Computed values

C15H11NO2 (space group P21)
functional: r²SCAN+rVV10
electron DOS mass m_de: 3.5 m0
conduction band effective density of states N_c at 300 K: 1.7e+20 cm⁻³
gap to the next-higher conduction band: 0.09 eV
hole effective mass m_p*: 20 m0
hole density-of-states effective mass: 15 m0
effective density of states in the valence band at 300 K: 1.4e+21 cm⁻³

KSrCrCl6 (space group P-31c)
functional: r²SCAN+U+rVV10
electron DOS mass m_de: 15 m0
conduction band effective density of states N_c at 300 K: 1.5e+21 cm⁻³
separation between the lowest conduction band and the next one of the same spin: 0.00 eV
separation between the spin-up and spin-down conduction band minima: 1.31 eV
hole effective mass m_p*: 8.3 m0
hole density-of-states effective mass: 10 m0

CoCrO4·H2O (space group C2/c)
functional: r²SCAN+U
electron DOS mass m_de: 3.6 m0
conduction band effective density of states N_c at 300 K: 1.7e+20 cm⁻³
separation between the lowest conduction band and the next one of the same spin: 0.15 eV
hole effective mass m_p*: 3.6 m0
hole density-of-states effective mass: 4.8 m0
effective density of states in the valence band at 300 K: 2.6e+20 cm⁻³

C8H12ClN3O3S (space group P21)
functional: r²SCAN+rVV10
electron DOS mass m_de: 8.1 m0
conduction band effective density of states N_c at 300 K: 5.7e+20 cm⁻³
gap to the next-higher conduction band: 0.00 eV
hole effective mass m_p*: 10 m0
hole density-of-states effective mass: 9.4 m0
effective density of states in the valence band at 300 K: 7.2e+20 cm⁻³

Al4CO4 (space group Cmc21)
functional: DFT (r2SCAN)
electron DOS mass m_de: 0.40 m0
conduction band effective density of states N_c at 300 K: 6.3e+18 cm⁻³
gap to the next-higher conduction band: 1.64 eV
hole effective mass m_p*: 9.0 m0
hole density-of-states effective mass: 19 m0
effective density of states in the valence band at 300 K: 2.1e+21 cm⁻³

Er2O2Se (space group P-3m1)
functional: DFT (r2SCAN)
electron DOS mass m_de: 1.0 m0
conduction band effective density of states N_c at 300 K: 2.5e+19 cm⁻³
gap to the next-higher conduction band: 1.73 eV
hole effective mass m_p*: 0.73 m0
hole density-of-states effective mass: 2.0 m0
effective density of states in the valence band at 300 K: 7e+19 cm⁻³

In2UBr4F2 (space group C2/m)
functional: r²SCAN+rVV10
electron DOS mass m_de: 10 m0
conduction band effective density of states N_c at 300 K: 8.2e+20 cm⁻³
separation between the lowest conduction band and the next one of the same spin: 0.00 eV
separation between the spin-up and spin-down conduction band minima: 0.50 eV
hole effective mass m_p*: 21 m0
hole density-of-states effective mass: 8.1 m0

Cs3NdSb2O6 (space group P-3m1)
functional: DFT (r2SCAN)
electron DOS mass m_de: 5.0 m0
conduction band effective density of states N_c at 300 K: 2.8e+20 cm⁻³
gap to the next-higher conduction band: 0.00 eV
hole effective mass m_p*: 1.3 m0
hole density-of-states effective mass: 1.3 m0
effective density of states in the valence band at 300 K: 3.6e+19 cm⁻³

C14H12BrClOS (space group P1)
functional: r²SCAN+rVV10
electron DOS mass m_de: 7.8 m0
conduction band effective density of states N_c at 300 K: 5.5e+20 cm⁻³
gap to the next-higher conduction band: 0.17 eV
hole effective mass m_p*: 16 m0
hole density-of-states effective mass: 9.7 m0
effective density of states in the valence band at 300 K: 7.6e+20 cm⁻³

CaAgRhF6 (space group P42nm)
functional: DFT (r2SCAN)
electron DOS mass m_de: 8.0 m0
conduction band effective density of states N_c at 300 K: 5.7e+20 cm⁻³
gap to the next-higher conduction band: 0.00 eV
hole effective mass m_p*: 7.9 m0
hole density-of-states effective mass: 7.4 m0
effective density of states in the valence band at 300 K: 5.1e+20 cm⁻³

C16H38Cl2CuN6O8 (space group P-1)
functional: r²SCAN+rVV10
electron DOS mass m_de: 11 m0
conduction band effective density of states N_c at 300 K: 8.9e+20 cm⁻³
separation between the lowest conduction band and the next one of the same spin: 3.02 eV
separation between the spin-up and spin-down conduction band minima: 3.03 eV
hole density-of-states effective mass: 11 m0
effective density of states in the valence band at 300 K: 9.7e+20 cm⁻³

Ba3YAs3 (space group P21/c)
functional: r²SCAN+rVV10
electron DOS mass m_de: 2.3 m0
conduction band effective density of states N_c at 300 K: 8.6e+19 cm⁻³
gap to the next-higher conduction band: 0.00 eV
hole effective mass m_p*: 2.9 m0
hole density-of-states effective mass: 4.4 m0
effective density of states in the valence band at 300 K: 2.3e+20 cm⁻³

RbPrHgSe3 (space group Cmcm)
functional: r²SCAN+rVV10
electron DOS mass m_de: 0.25 m0
conduction band effective density of states N_c at 300 K: 3.2e+18 cm⁻³
gap to the next-higher conduction band: 0.93 eV
hole effective mass m_p*: 0.88 m0
hole density-of-states effective mass: 1.1 m0
effective density of states in the valence band at 300 K: 3.1e+19 cm⁻³

CsV(C2O4)2·6H2O (space group C2/m)
functional: r²SCAN+U+rVV10
electron DOS mass m_de: 17 m0
conduction band effective density of states N_c at 300 K: 1.7e+21 cm⁻³
separation between the lowest conduction band and the next one of the same spin: 0.78 eV
separation between the spin-up and spin-down conduction band minima: 0.85 eV
hole density-of-states effective mass: 18 m0
effective density of states in the valence band at 300 K: 1.9e+21 cm⁻³

Li3PaSn2Se6 (space group C2/m)
functional: DFT (r2SCAN)
electron DOS mass m_de: 19 m0
conduction band effective density of states N_c at 300 K: 2.1e+21 cm⁻³
gap to the next-higher conduction band: 0.08 eV
hole effective mass m_p*: 0.50 m0
hole density-of-states effective mass: 0.75 m0
effective density of states in the valence band at 300 K: 1.6e+19 cm⁻³

vacancy-ordered double perovskite Tl2ZrCl6
functional: r²SCAN+rVV10
electron DOS mass m_de: 4.8 m0
conduction band effective density of states N_c at 300 K: 2.6e+20 cm⁻³
gap to the next-higher conduction band: 0.00 eV
hole effective mass m_p*: 1.6 m0
hole density-of-states effective mass: 8.6 m0
effective density of states in the valence band at 300 K: 6.4e+20 cm⁻³

Tl3Zn2SnF9 (space group P-3m1)
functional: DFT (r2SCAN)
electron DOS mass m_de: 2.6 m0
conduction band effective density of states N_c at 300 K: 1.1e+20 cm⁻³
gap to the next-higher conduction band: 0.00 eV
hole effective mass m_p*: 2.3 m0
hole density-of-states effective mass: 3.4 m0
effective density of states in the valence band at 300 K: 1.5e+20 cm⁻³

SnGe(PO4)2 (space group C2/m)
functional: DFT (r2SCAN)
electron DOS mass m_de: 0.58 m0
conduction band effective density of states N_c at 300 K: 1.1e+19 cm⁻³
gap to the next-higher conduction band: 0.55 eV
hole effective mass m_p*: 2.6 m0
hole density-of-states effective mass: 5.7 m0
effective density of states in the valence band at 300 K: 3.4e+20 cm⁻³

KHgRu2O8 (space group P-1)
functional: DFT (r2SCAN)
electron DOS mass m_de: 4.8 m0
conduction band effective density of states N_c at 300 K: 2.7e+20 cm⁻³
separation between the lowest conduction band and the next one of the same spin: 0.24 eV
hole effective mass m_p*: 5.3 m0
hole density-of-states effective mass: 10 m0
effective density of states in the valence band at 300 K: 8.1e+20 cm⁻³

Rb4Zn2SnGe (space group Amm2)
functional: DFT (r2SCAN)
electron DOS mass m_de: 0.59 m0
conduction band effective density of states N_c at 300 K: 1.1e+19 cm⁻³
gap to the next-higher conduction band: 0.30 eV
hole effective mass m_p*: 1.4 m0
hole density-of-states effective mass: 1.7 m0
effective density of states in the valence band at 300 K: 5.6e+19 cm⁻³

KPSe2S (space group Immm)
functional: r²SCAN+rVV10
electron DOS mass m_de: 2.1 m0
conduction band effective density of states N_c at 300 K: 7.4e+19 cm⁻³
gap to the next-higher conduction band: 0.25 eV
hole effective mass m_p*: 0.82 m0
hole density-of-states effective mass: 2.8 m0
effective density of states in the valence band at 300 K: 1.2e+20 cm⁻³

C2H5NS (space group P21/c)
functional: r²SCAN+rVV10
electron DOS mass m_de: 1.6 m0
conduction band effective density of states N_c at 300 K: 5e+19 cm⁻³
gap to the next-higher conduction band: 0.26 eV
hole effective mass m_p*: 9.2 m0
hole density-of-states effective mass: 11 m0
effective density of states in the valence band at 300 K: 8.9e+20 cm⁻³

CuIn2F8 (space group C2/m)
functional: DFT (r2SCAN)
electron DOS mass m_de: 5.8 m0
conduction band effective density of states N_c at 300 K: 3.5e+20 cm⁻³
separation between the lowest conduction band and the next one of the same spin: 1.11 eV
hole effective mass m_p*: 4.2 m0
hole density-of-states effective mass: 6.8 m0
effective density of states in the valence band at 300 K: 4.4e+20 cm⁻³

RbAgBiBr6 (space group C2)
functional: r²SCAN+rVV10
electron DOS mass m_de: 11 m0
conduction band effective density of states N_c at 300 K: 8.8e+20 cm⁻³
separation between the lowest conduction band and the next one of the same spin: 2.95 eV
hole effective mass m_p*: 6.6 m0
hole density-of-states effective mass: 4.9 m0
effective density of states in the valence band at 300 K: 2.7e+20 cm⁻³

C16H12BrNO2 (space group P-1)
functional: r²SCAN+rVV10
electron DOS mass m_de: 3.8 m0
conduction band effective density of states N_c at 300 K: 1.8e+20 cm⁻³
gap to the next-higher conduction band: 0.04 eV
hole effective mass m_p*: 16 m0
hole density-of-states effective mass: 13 m0
effective density of states in the valence band at 300 K: 1.2e+21 cm⁻³

LiBaNpN3 (space group Cmcm)
functional: DFT (r2SCAN)
electron DOS mass m_de: 5.3 m0
conduction band effective density of states N_c at 300 K: 3.1e+20 cm⁻³
separation between the lowest conduction band and the next one of the same spin: 0.06 eV
hole effective mass m_p*: 2.8 m0
hole density-of-states effective mass: 2.5 m0
effective density of states in the valence band at 300 K: 9.8e+19 cm⁻³

MgFeTi4O10 (space group Amm2)
functional: r²SCAN+U
electron DOS mass m_de: 7.1 m0
conduction band effective density of states N_c at 300 K: 4.7e+20 cm⁻³
separation between the lowest conduction band and the next one of the same spin: 0.02 eV
hole density-of-states effective mass: 18 m0
effective density of states in the valence band at 300 K: 1.8e+21 cm⁻³
valence-band separation E_v1 − E_v2 within the VBM spin channel: 1.37 eV

Ba4Np3S10 (space group I4/mmm)
functional: r²SCAN+rVV10
electron DOS mass m_de: 3.8 m0
conduction band effective density of states N_c at 300 K: 1.9e+20 cm⁻³
separation between the lowest conduction band and the next one of the same spin: 0.00 eV
hole effective mass m_p*: 1.9 m0
hole density-of-states effective mass: 3.5 m0
effective density of states in the valence band at 300 K: 1.7e+20 cm⁻³

CsPuWO6 (space group Imma)
functional: DFT (r2SCAN)
electron DOS mass m_de: 8.6 m0
conduction band effective density of states N_c at 300 K: 6.4e+20 cm⁻³
separation between the lowest conduction band and the next one of the same spin: 0.00 eV
hole effective mass m_p*: 4.2 m0
hole density-of-states effective mass: 5.2 m0
effective density of states in the valence band at 300 K: 3e+20 cm⁻³

C20H12N2O2 (space group P-1)
functional: r²SCAN+rVV10
electron DOS mass m_de: 3.3 m0
conduction band effective density of states N_c at 300 K: 1.5e+20 cm⁻³
gap to the next-higher conduction band: 1.13 eV
hole effective mass m_p*: 8.3 m0
hole density-of-states effective mass: 14 m0
effective density of states in the valence band at 300 K: 1.3e+21 cm⁻³

Tl2TiBrCl5 (space group I4mm)
functional: r²SCAN+rVV10
electron DOS mass m_de: 4.0 m0
conduction band effective density of states N_c at 300 K: 2e+20 cm⁻³
gap to the next-higher conduction band: 0.00 eV
hole effective mass m_p*: 1.4 m0
hole density-of-states effective mass: 2.3 m0
effective density of states in the valence band at 300 K: 8.6e+19 cm⁻³

RbLiBeTe2 (space group I-4m2)
functional: r²SCAN+rVV10
electron DOS mass m_de: 0.43 m0
conduction band effective density of states N_c at 300 K: 7e+18 cm⁻³
gap to the next-higher conduction band: 0.57 eV
hole effective mass m_p*: 0.77 m0
hole density-of-states effective mass: 4.7 m0
effective density of states in the valence band at 300 K: 2.6e+20 cm⁻³